DFT results

- CrTi4N5 in I4/m: DFT-LDA density of states within about 0.2 eV of the Fermi energy 0.538 states/eV per atom, spin polarization near E_F 14.65 %, largest on-site spin moment 1.718 μ_B
- Al3YSb4 in Pmm2: DFT-LDA density of states within about 0.2 eV of the Fermi energy 0.372 states/eV per atom
- CsCl-type YMg: r2SCAN meta-GGA density of states within about 0.2 eV of the Fermi energy 1.136 states/eV per atom, mean Fermi velocity ⟨v_F⟩ 3.570 10⁵ m/s, Voigt–Reuss–Hill shear modulus 27.38 GPa, aggregate Young's modulus Y (VRH) 68.09 GPa, c11 61.11 GPa, c12 35.78 GPa; vs experiment: shear modulus 26.8 GPa (Voigt average from measured stiffnesses), C11 53.3 GPa, C12 36.4 GPa
- Sn2CuCo in P-3m1, ε_biax = -0.8% in the (11-20) plane: DFT (PBEsol) density of states within about 0.2 eV of the Fermi energy 0.617 states/eV per atom, mean Fermi velocity ⟨v_F⟩ 5.592 10⁵ m/s, E_strained − E_unstrained 1.305 meV/atom
- TiSc3N4 in Pm-3m, +1% uniaxial strain parallel to [111]: DFT (PBE) (remark: doubtful) density of states within about 0.2 eV of the Fermi energy 0.163 states/eV per atom
- WGeO4 in I-4m2: revTPSS density of states within about 0.2 eV of the Fermi energy 0.108 states/eV per atom
- Lu4Se3S in Pm-3m: rev-vdW-DF2 (remark: doubtful) density of states within about 0.2 eV of the Fermi energy 0.404 states/eV per atom
- NiCuAl2 in P2/m, -1% biaxial strain in the (001) plane: WC density of states within about 0.2 eV of the Fermi energy 0.354 states/eV per atom, mean Fermi velocity ⟨v_F⟩ 6.783 10⁵ m/s